Calculated properties

SrScCmO4 in Cmc21 by DFT (r2SCAN) → NN Sc–O separation 2.03 Å, d_NN(Cm–O) 2.24 Å, NN Sr–O separation 2.35 Å
VCo5Al4 in P4/mmm by DFT (r2SCAN) → elastic stiffness C11 284 GPa, elastic stiffness C12 115 GPa, elastic stiffness C13 144 GPa, elastic stiffness C33 268 GPa, elastic stiffness C44 147 GPa, elastic stiffness C66 146 GPa
orthorhombic lanthanum indate in Imma by DFT (r2SCAN) → 5p-projected electron count per In site in the occupied bands 0.7, occupied In 5p band centre relative to the VBM -2.85 eV, 2p-projected electron count per O site in the occupied bands 4.9, occupied O 2p band centre relative to the VBM -1.70 eV
tetragonal AuTe2Y in P-421m by r2SCAN+rVV10 → conduction-band effective mass 0.27 m₀